{"compound": "Ni2B", "space_group": "I4/mcm", "method": "LDA", "density of electronic states g(E) within roughly 0.2 eV on either side of the Fermi level [states/eV per atom]": 0.629}
{"compound": "Ge2 Si4 W3", "space_group": "Fmm2, orthorhombic", "system": "(100) face, 4.6 Å film", "method": "optB86b-vdW", "remark": "doubtful: it includes the strain energy of another functional's geometry", "surface energy per unit area [J/m²]": 2.19}
{"compound": "HfPtS2Te2", "space_group": "Pm", "system": "sheet, 1 layer", "method": "SevenNet-0 (machine-learned potential)", "remark": "doubtful: it includes the strain energy of another functional's geometry", "formation enthalpy [eV per atom]": -0.76}
{"compound": "ordered Mg0.2Cd0.8S0.2Se0.8", "space_group": "Imm2, orthorhombic", "system": "(100) face, 4.3 Å film", "method": "PBE+D3", "calculated band gap [eV]": 2.30}
{"compound": "Na3In", "space_group": "I4/mmm", "system": "(100) surface, 9.7 Å film", "method": "LDA", "remark": "doubtful", "density of electronic states g(E) within roughly 0.2 eV on either side of the Fermi level [states/eV per atom]": 0.574}
{"compound": "S1 Se5 Sn3", "system": "Bi_Se (site 3 of 5) in a sheet, 1 in 15", "method": "PBEsol", "remark": "doubtful", "total spin magnetic moment of the cell [Bohr magnetons]": 1}
{"compound": "O4 Ti1 V1", "space_group": "I-4m2, tetragonal", "method": "PW91", "density of electronic states g(E) within roughly 0.4 eV on either side of the Fermi level [states/eV per atom]": 0.456, "spin polarization ratio near the Fermi energy [%]": 82.16, "largest local magnetic moment (spin contribution) [Bohr magnetons]": 0.880}
{"compound": "ordered Ga0.75Al0.25N", "space_group": "Cm, monoclinic", "system": "(010) face, 7.9 Å film", "method": "PBE", "EA [eV]": 3.60}
{"compound": "Ru", "space_group": "Fm-3m, cubic", "system": "(111) face, 8.8 Å film", "method": "PBE", "nearest-neighbor distance averaged over all atoms [Å]": 2.612, "z_max − z_min of the slab's atomic positions [Å]": 6.450, "separation of the closest pair of atoms [Å]": 2.612}
{"compound": "Bi1 Ni3 Sn3", "space_group": "Cm, monoclinic", "method": "r²SCAN", "density of electronic states g(E) within roughly 0.4 eV on either side of the Fermi level [states/eV per atom]": 0.430}
{"compound": "Mg1 Pb1", "space_group": "C2/m, monoclinic", "system": "(100) face, 21.9 Å film", "method": "PBEsol", "surface energy per unit area [J/m²]": 0.42}
{"compound": "hcp Al", "space_group": "P63/mmc, hexagonal", "system": "(0001) face, 11.7 Å film", "method": "WC", "vacuum work function [eV]": 4.15, "observed": "Al (Fm-3m): work function 4.2 eV (approximate)"}
{"compound": "rhombohedral CrCl3", "space_group": "R-3, rhombohedral", "system": "atomically thin sheet, 1 layer", "method": "LDA", "energy of cleavage [J/m²]": 0.18}
{"compound": "N1 Re3", "space_group": "Amm2, orthorhombic", "system": "W_Re (12-fold site), under +3% of biaxial strain in the (11-20) plane, 1 in 24", "method": "PBEsol", "a-axis lattice constant [Å]": 7.321, "cell parameter along the b axis [Å]": 2.755, "c [Å]": 5.008, "average of the 12 shortest interatomic distances from the doping site [Å]": 2.801, "relative change in volume per atom [%]": 0.179}
{"compound": "Ni1 P1 S3", "space_group": "C2/m, monoclinic", "system": "neutral C_i, 30-atom cell", "method": "LDA", "remark": "doubtful: the moment doesn't fit the electron count, so bands are partly filled on this k-mesh", "total spin magnetic moment of the cell [Bohr magnetons]": 0.611, "largest local magnetic moment (spin contribution) [Bohr magnetons]": 0.857}
{"compound": "MnNiSeTe", "space_group": "P3m1", "system": "(11-20) surface, 7.8 Å film", "method": "r²SCAN", "remark": "doubtful: it includes the strain energy of another functional's geometry", "surface energy per unit area [J/m²]": 0.37}
{"compound": "ordered Na0.75Li0.25NbO3", "space_group": "R3, rhombohedral", "method": "PBE", "crystallographic density Dx [g/cc]": 4.142, "nearest-neighbor distance averaged over all atoms [Å]": 1.984, "a-axis lattice constant [Å]": 5.353, "c [Å]": 31.00, "mean Li–neighbor distance (6 nearest neighbors) [Å]": 2.305, "mean Na–neighbor distance (6 nearest neighbors) [Å]": 2.423}
{"compound": "ordered Sc0.6In0.4N", "space_group": "C2/m, monoclinic", "system": "(100) face, 4.6 Å film", "method": "PBEsol", "vacuum work function [eV]": 5.05}
{"compound": "In1 Lu3 N4", "space_group": "C2/m, monoclinic", "method": "PBEsol", "a-axis lattice constant [Å]": 10.97, "cell parameter along the b axis [Å]": 3.334, "c [Å]": 5.756}
{"compound": "In4GaAs4Sb", "space_group": "R3m", "system": "(11-20) surface, 8.6 Å film", "method": "PBE", "remark": "doubtful: it includes the strain energy of another functional's geometry", "surface energy per unit area [J/m²]": 0.42}
{"compound": "GaBiSb6Se4Te8", "system": "sheet", "method": "PBEsol", "nearest-neighbor distance averaged over all atoms [Å]": 2.873, "distance between the outermost atomic planes [Å]": 7.069, "a-axis lattice constant [Å]": 8.310, "cell parameter along the b axis [Å]": 14.37, "mean Bi–neighbor distance (6 nearest neighbors) [Å]": 3.022, "mean Ga–neighbor distance (6 nearest neighbors) [Å]": 2.774}
{"compound": "ordered In0.8Ga0.2P0.4As0.6", "space_group": "Imm2, orthorhombic", "system": "(100) face, 6.4 Å film", "method": "PBE", "nearest-neighbor distance averaged over all atoms [Å]": 2.573, "z_max − z_min of the slab's atomic positions [Å]": 4.885, "separation of the closest pair of atoms [Å]": 2.492}
{"compound": "SiC", "space_group": "Imm2", "system": "Ga substituting for Si (site 2 of 3), 1 in 15", "method": "PBEsol+D3(BJ)", "remark": "doubtful: it includes the strain energy of another functional's geometry", "ΔE_sub [eV]": 1.03}
{"compound": "Mo1 Se1 Te1", "space_group": "P63mc, hexagonal", "method": "rev-vdW-DF2", "harmonic mean of the directional hole effective masses [mₑ]": 1.160}